Calculated properties

bare α-Al2O3(0001), surface O atom (bonded to 3 Al, and to C of the adsorbate; level with the adsorbate-free surface's top heavy atom) beside intact adsorbed C2H2, coverage 0.73 per nm² / r2SCAN+rVV10 / shortest bond length O-Al 1.88 Å / longest bond length O-Al 2.07 Å / bond length O-C (to the adsorbate) 1.46 Å